Computed values

DFT (r2SCAN) predicts that O_C at the C core of the basal-plane 90° Shockley partial dislocation in SiC (P63mc) (4H polytype, Burgers vector 1/3⟨1-100⟩, line along ⟨11-20⟩, glide plane (0001), core structure: glide set, with the single-period reconstruction, one defect per 12.3 Å of line) (remark: this method missed its lab check in Si; the clean core has a lower form, which was corrected for) has a defect–dislocation binding energy at midgap E_F, q = 0 at the core and q = +2 in the bulk, positive for attraction of 3.38 eV and a binding energy to the dislocation in charge state 0 (positive = attractive) of 4.45 eV.

HSE06 on r2SCAN geometries predicts that Si-site S impurity at the 90-degree Shockley partial dislocation in Si (Fd-3m) (Burgers vector 1/6⟨112⟩, line along ⟨110⟩, glide plane (111), core structure: glide set, with the double-period reconstruction, one defect per 15.4 Å of line) (remark: the same calculation in r2SCAN missed its lab check) has a defect–dislocation binding energy at midgap E_F, q = 0 at the core and q = +1 in the bulk, positive for attraction of 1.29 eV and a binding energy to the dislocation in charge state 0 (positive = attractive) of 1.64 eV.